DFT results

Within r2SCAN meta-GGA, Na3AmF8 (I4/mmm) is found to have an effective mass of electrons in the (001) plane of 7.9 m0 and an electron effective mass along the c axis of 13 m0.
Na2SrV4O12 (P4/nbm) was studied in r2SCAN meta-GGA, where its effective mass of electrons in the (001) plane equals 34 m0.